DFT results

At the rSCAN level, an ordered Ge0.5Si0.5O2(100) slab (space group Cmmm, #65) (6.1 Å thin film) shows a VBM depth below vacuum of 8.68 eV. At the PBE+D3(BJ) level, a B1 ZnO(110) slab (9.1 Å thin film) shows a VBM depth below vacuum of 5.12 eV. Measurements on ZnO (P63mc) find an ionisation energy of 7.82 eV (photoemission threshold).